Simulation summary

Q: What does RPBE give for Be<sub>2</sub>Zr (No. 191) (remark: not checked against measurements; the lattice has imaginary phonons at 295 K in one or more functionals)?
A: The Fermi surface area summed over both spins is 30.7 Å⁻², the mean Fermi velocity is 4.38 ×10⁵ m/s and the density of states at the Fermi level is 0.620 states/(eV atom).

Task: estimate the HSE06 result for Cu at a substitutional site in Si (μ<sub>i</sub> = μ<sub>i</sub>(pure element) for every species) (remark: not checked against measurements).
Answer: formation energy with Fermi level in mid gap 2.71 eV, most stable charge with Fermi level in mid gap -1 e, formation energy with Fermi level at valence band top (charge +1) 2.56 eV, formation energy with Fermi level at valence band top (charge 0) 2.77 eV, formation energy with Fermi level at valence band top (charge -1) 3.28 eV and formation energy with Fermi level at valence band top (charge -2) 4.25 eV

Task: estimate the LAK on r²SCAN geometries result for an O atom (bonded to 4 Ga; to 3 Ga without the defect; 3.73 Å from the defect) at an O vacancy holding two H (charge +2; as one H on metal and a hydroxyl; the missing O was bonded to 3 Ga; nearest metals Ga at 1.8 Å, Ga at 1.9 Å, Ga at 2.2 Å, Ga at 3.4 Å and Ga at 3.7 Å) in amorphous Ga-Zn-O with Ga:Zn = 5:1 (remark: such values missed their lab check; a learned potential made the glass).
Answer: quadrupole coupling C_Q of ¹⁷O 3.17 MHz

Task: estimate the r²SCAN+rVV10 result for the band of the bend of NH bonded to two Si (the 2nd highest in wavenumber of 3 such; 3 modes per cell) on a-Si<sub>3</sub>N<sub>4</sub> surface (4.3 NH<sub>2</sub> nm⁻², 4.3 NH nm⁻²) (cell area 1.2 nm²) (remark: such values missed their lab check in r2SCAN+rVV10; one small patch, and a learned potential made the glass).
Answer: harmonic wavenumber (intensity-weighted mean) 1106 cm-1 and harmonic wavenumber with D in place of H 966 cm-1

Task: estimate the ωB97M-V//r²SCAN+rVV10 result for the reaction Zr* + 4 F* + 3 CH4(g) → ZrF(CH3)3(g) + 3 HF(g) at the added Zr atom (originally bonded to 6 F) on β-ZrF4(100) with one added ZrF4 unit (1.54 nm² cell) (remark: r2SCAN+rVV10 missed its lab check on which materials etch).
Answer: overall reaction energy per atom removed 9.33 eV

Task: estimate the r²SCAN+rVV10 result for the removal of one surface atom as AlBr3(g) on RuAl(110) + 8.0 Br/nm² (adsorbed on the bare surface) (1.00 nm² surface cell) (remark: not checked against measurements; an upper bound; r2SCAN+rVV10's magnetism here may be an artefact).
Answer: removal energy (at the easiest site found, with any ligands taken from the surface) 4.75 eV

Task: estimate the r²SCAN ΔSCF on r²SCAN+rVV10 geometries result for an O atom (bonded to 3 Al of the surface) of the adsorbed product of the step MoO2Cl2 → MoOCl2* + O* on bare Al(111) surface (adsorption density 0.91 nm⁻²) (remark: not checked against measurements; the product may have lower forms).
Answer: core-level O 1s binding-energy shift (relative to O bonded to Mo in gaseous MoO2Cl2, after adding the adsorbate-free surface's work function) -3.29 eV, initial-state part of the O 1s shift (relative to O bonded to Mo in gaseous MoO2Cl2, after adding the adsorbate-free surface's work function) -1.33 eV and final-state (screening) part of the O 1s shift (relative to O bonded to Mo in gaseous MoO2Cl2, after adding the adsorbate-free surface's work function) -1.96 eV

Task: estimate the r²SCAN+rVV10 result for tetragonal (P42/nmc) HfO2 with Al on 12.5% of the cation sites and Ta on 12.5% of the cation sites (stress-free, one quasi-random Hf24Al4Ta4O64 cell) (remark: not checked against measurements; the tetragonal cell is distorted, and is tetragonal only on average).
Answer: Hill bulk modulus 177 GPa and Hill shear modulus 56 GPa

Q: What does ωB97M-V//ωB97X-D3(BJ) give for O⁺ fragment ion production via e⁻ + ReO<sub>3</sub>Br → ReO<sub>2</sub>Br + O⁺ + 2e⁻ in the gas phase (remark: not checked against measurements)?
A: The thermochemical threshold energy at 0 K is 19.49 eV.

Q: What does r2SCAN give for a Pt atom (bonded to 9 Pt at 2.69 to 2.92 Å and 2 Hf at 2.98 to 3.46 Å; in the electrode's outer plane) in a stack of amorphous HfO2 between Pt(111) electrodes (remark: one small model of the interface; the stack has a lower, rebuilt form)?
A: The Bader charge of Pt (ground state) is -0.28 e.

Q: What does r²SCAN+rVV10 give for antipolar orthorhombic (Pbca) HfO2 with Ga on 12.5% of the cation sites and Ta on 12.5% of the cation sites (stress-free, one quasi-random Hf24Ga4Ta4O64 cell)?
A: The effective coordination number of Ga is 5.8, the mean bond length of Ga is 2.050 Å, the effective coordination number of Hf is 6.8, the mean bond length of Hf is 2.127 Å, the effective coordination number of Ta is 6.7 and the mean bond length of Ta is 2.045 Å.

Q: What does r²SCAN+rVV10 give for wurtzite-structure AlN with 25% of its cation sites occupied by Sc ((0001) epitaxial film, -3% biaxial strain, alloy modeled by one Al<sub>36</sub>Sc<sub>12</sub>N<sub>48</sub> SQS)?
A: The effective coordination number of Al is 4.0, the mean bond length of Al is 1.878 Å, the effective coordination number of Sc is 4.0, the mean bond length of Sc is 2.045 Å, the effective coordination number of N is 3.8 and the mean bond length of N is 1.906 Å.